{"compound": "monoclinic FeVSe3", "space_group": "P2_1", "method": "r2SCAN+rVV10", "minimum Fe–Se interatomic distance [Å]": 2.34, "minimum V–Se interatomic distance [Å]": 2.46}
{"compound": "α-Al2O3", "system": "Cl_{O}-Hf_{Al} pair", "method": "r²SCAN", "transition level ε(2+/+) measured from the VBM [eV]": 5.25}
{"compound": "monoclinic Fe6Rh5Pt", "space_group": "P2/m", "method": "r2SCAN + spin-orbit coupling", "magnetocrystalline anisotropy coefficient [MJ/m³]": 0.027, "anisotropy energy E_ani [meV per magnetic atom]": 0.0045}
{"compound": "Ni3Sn4 (001) [C2/m] grown on GaSb (100) [F-43m]", "method": "r2SCAN+rVV10", "remark": "this method failed a lab check: work of separation", "interface separation energy [J m⁻²]": 1.32}
{"compound": "trigonal KNaBiCl6", "space_group": "P312", "method": "r2SCAN+rVV10", "formation energy relative to the convex hull [meV/atom]": 84, "E_coh per atom [eV/atom]": 2.89, "crystal density [g/cm^3]": 2.93, "formation energy per atom including spin-orbit coupling [eV/atom]": -1.458}
{"compound": "orthorhombic ScCo5Ga7", "space_group": "Imm2", "method": "r2SCAN + spin-orbit coupling", "magnetocrystalline anisotropy coefficient [MJ/m³]": 0.018, "anisotropy energy E_ani [meV per magnetic atom]": 0.0039}
{"compound": "monoclinic KH4C2PO6", "space_group": "P2_1", "method": "r²SCAN", "K root mean square displacement (1D RMSD) at 298 K [Å]": 0.153, "H root mean square displacement (1D RMSD) at 298 K [Å]": 0.189, "C root mean square displacement (1D RMSD) at 298 K [Å]": 0.134, "P root mean square displacement (1D RMSD) at 298 K [Å]": 0.116, "O root mean square displacement (1D RMSD) at 298 K [Å]": 0.151}
{"compound": "Ba6AuP2", "space_group": "C2/m", "method": "r2SCAN+rVV10", "Vzz(Au) [×10²¹ V/m²]": 18.5, "EFG asymmetry (Au)": 0.28, "Au quadrupolar coupling magnitude [MHz]": 245, "highest nuclear quadrupole resonance frequency of gold [MHz]": 124, "EFG asymmetry (P)": 0.06}
{"compound": "PbSe (111) [Fm-3m] grown on Cu2HgSiS4 (010) [Pmn2_1]", "method": "r2SCAN+rVV10 with HSE06 band edges", "remark": "this method missed its lab check", "conduction band step from Cu2HgSiS4 to PbSe [eV]": 0.10}
{"compound": "Sb(0001) on Li2SiO3(100) (lithium metasilicate structure)", "method": "r2SCAN+rVV10", "metal–substrate distance [Å]": 2.94}
{"compound": "HgC3NH4Cl2", "space_group": "P-1", "method": "r2SCAN+rVV10", "Hg quadrupolar coupling magnitude [MHz]": 396, "highest nuclear quadrupole resonance frequency of mercury [MHz]": 204}
{"compound": "triclinic CrFe2Ni2", "space_group": "P-1", "method": "r2SCAN + spin-orbit coupling", "magnetocrystalline anisotropy coefficient [MJ/m³]": 0.30, "anisotropy energy E_ani [meV per magnetic atom]": 0.028, "μ₀H_a [T]": 1.0, "hardness parameter κ": 0.85, "theoretical (BH)_max [kJ/m³]": 105}
{"compound": "wolframite-type MgWO4", "space_group": "P2/c", "system": "Fe_{Mg} defect", "method": "r2SCAN with HSE06 band edges", "remark": "further charges may be stable", "ΔEb (classical, nonradiative hole capture, q = 0) [eV]": 2.55}
{"compound": "triclinic C12H20CoN10O6", "space_group": "P-1", "method": "r2SCAN+rVV10", "average net Bader charge per Co atom [e]": 1.45, "average net Bader charge per C atom [e]": 0.35, "average net Bader charge per O atom [e]": -1.28, "average net Bader charge per N atom [e]": -0.63, "average net Bader charge per H atom [e]": 0.42}
{"compound": "orthorhombic Pd3AgHg2", "space_group": "Cmmm", "method": "r²SCAN", "Vzz(Hg) [×10²¹ V/m²]": -5.74, "EFG asymmetry (Hg)": 0.03, "Hg quadrupolar coupling magnitude [MHz]": 53.7, "highest nuclear quadrupole resonance frequency of mercury [MHz]": 26.8}
{"compound": "hexagonal Ca3Co(CN)3", "space_group": "P6_3/m", "system": "at a temperature of 300 K", "method": "r²SCAN", "grain-interior phonon thermal conductivity parallel to c at 100 nm grain size [W m⁻¹ K⁻¹]": 3.1}